Calculated properties

Q: What does DFT-r2SCAN give for the neutral vanadium vacancy (Vac(V)) in VFe4Al3 (P4/mmm) (32-atom simulation cell) (remark: doubtful)?
A: The density of states within about 0.4 eV of the Fermi energy is 0.792 states/eV per atom, the DOS spin polarization near EF is 23.36 %, the net μ_spin per cell is 5.204 μ_B and the largest on-site spin moment is 2.022 μ_B.

Task: estimate the BEEF-vdW result for a substitutional vanadium impurity at the Zr site in ZrTaC2 (R-3m) (1-in-8 replacement).
Answer: density of states within about 0.4 eV of the Fermi energy 0.315 states/eV per atom

Task: estimate the DFT-r2SCAN result for La substituting for Nb in Nb3S4 (P63/m) (8.33% La).
Answer: density of states within about 0.4 eV of the Fermi energy 0.345 states/eV per atom

Q: What does DFT-r2SCAN give for a substitutional Ga impurity at the Al site (Ga(Al)) (site 2 of 2) in MnFeAl2 (I-4m2) (1-in-18 replacement)?
A: The density of states within about 0.4 eV of the Fermi energy is 0.490 states/eV per atom, the DOS spin polarization near EF is -56.51 %, the net μ_spin per cell is 48.34 μ_B and the largest on-site spin moment is 3.198 μ_B.

Q: What does DFT-HSE06 give for the neutral Te vacancy (V(Te)) (next to 3 Hf) in HfPtTe4 (P-3m1) (24-atom simulation cell)?
A: The density of states within about 0.4 eV of the Fermi energy is 0.211 states/eV per atom.

Task: estimate the DFT-r2SCAN result for Ce2CoIr3B4C2 (C222).
Answer: density of states within about 0.4 eV of the Fermi energy 0.880 states/eV per atom and ΔH_mix relative to CeIr2B2C (I4/mmm) and CeCo2B2C (I4/mmm) 0.565 meV atom⁻¹

Task: estimate the DFT-PBEsol result for a neutral Y vacancy in Y2IrNiAl (Imm2) (30-atom cell).
Answer: density of states within about 0.4 eV of the Fermi energy 0.691 states/eV per atom

Q: What does DFT-r2SCAN give for Sr2Ti2Bi2OF2 (Fmmm)?
A: The density of states within about 0.4 eV of the Fermi energy is 0.330 states/eV per atom.

Task: estimate the DFT (LDA) result for Cl substituting for Se (site 4 of 4) in HfZr2TaSe8 (C2/m) (1 in 16).
Answer: density of states within about 0.4 eV of the Fermi energy 0.390 states/eV per atom

Task: estimate the DFT-PBEsol result for SrPdMnGe2 (I-4m2).
Answer: density of states within about 0.4 eV of the Fermi energy 0.553 states/eV per atom, DOS spin polarization near EF 10.66 % and largest on-site spin moment 3.151 μ_B

Q: What does HSEsol give for neutral H at an interstitial site (H(i)) in BaPt2As2 (I4/mmm) (25-atom simulation cell)?
A: The density of states within about 0.4 eV of the Fermi energy is 0.352 states/eV per atom.

Task: estimate the DFT-PBEsol result for a neutral Ru vacancy in ZrRu2Si2 (I4/mmm) (25-atom cell).
Answer: density of states within about 0.4 eV of the Fermi energy 0.489 states/eV per atom

Q: What does HSE03 give for Ge substituting for As (9-fold site) in CaRh6As4 (P-6m2) (1 in 12)?
A: The density of states within about 0.4 eV of the Fermi energy is 0.369 states/eV per atom.

Task: estimate the DFT-PBEsol result for a substitutional Mo impurity at the Fe site (Mo(Fe)) (site 1 of 4) in MnFe4PdNi4 (P4mm) (with 25% molybdenum).
Answer: density of states within about 0.4 eV of the Fermi energy 0.945 states/eV per atom, DOS spin polarization near EF -22.72 %, net μ_spin per cell 13.59 μ_B and largest on-site spin moment 3.217 μ_B

Task: estimate the DFT-r2SCAN result for the neutral In vacancy (V(In)) in LaInAl (Pnma) (24-atom simulation cell).
Answer: density of states within about 0.4 eV of the Fermi energy 0.662 states/eV per atom

Q: What does DFT-r2SCAN give for Hf3Cu4Si2 (P-62m)?
A: The density of states within about 0.4 eV of the Fermi energy is 0.313 states/eV per atom.

Q: What does DFT-HSE06 give for Zr3In2Al (P4/mmm)?
A: The density of states within about 0.4 eV of the Fermi energy is 0.533 states/eV per atom, the arithmetic mean of the Voigt and Reuss shear moduli is 61.73 GPa, the E_Hill is 154.6 GPa, the C11 is 186.2 GPa, the C12 is 59.15 GPa and the C13 is 70.05 GPa.

Q: What does HSE06+D3(BJ) give for a substitutional Bi impurity at the Se site (Bi(Se)) (site 1 of 4) in Ti2NbMoSe8 (P1) (1-in-32 replacement)?
A: The density of states within about 0.4 eV of the Fermi energy is 0.362 states/eV per atom.

Task: estimate the optB88-vdW result for a substitutional Ag impurity at the Cu site (Ag(Cu)) in Rh3Cu (I4/mmm) (with 25% silver).
Answer: density of states within about 0.4 eV of the Fermi energy 1.496 states/eV per atom

Q: What does DFT-PBEsol give for LaCu3O4 (Pm-3n)?
A: The density of states within about 0.4 eV of the Fermi energy is 0.401 states/eV per atom.

Task: estimate the DFT-PBEsol result for a substitutional Sc impurity at the Ti site (Sc(Ti)) in Zr2TiSi2 (P4/mbm) (1-in-6 replacement).
Answer: density of states within about 0.4 eV of the Fermi energy 0.839 states/eV per atom

Q: What does DFT (LDA) give for Ag2Zn7 (P-31m)?
A: The density of states within about 0.4 eV of the Fermi energy is 0.282 states/eV per atom.

Q: What does DFT (LDA) give for the neutral Zn vacancy (V(Zn)) in Sc3Cu2Zn3 (P-62m) (24-atom simulation cell)?
A: The density of states within about 0.4 eV of the Fermi energy is 0.823 states/eV per atom.

Q: What does DFT-HSE06 give for a substitutional Si impurity at the Co site (Si(Co)) in Co2B (I4/mcm) (with 25% silicon)?
A: The density of states within about 0.4 eV of the Fermi energy is 0.121 states/eV per atom, the DOS spin polarization near EF is 25.07 %, the net μ_spin per cell is 3.027 μ_B and the largest on-site spin moment is 1.543 μ_B.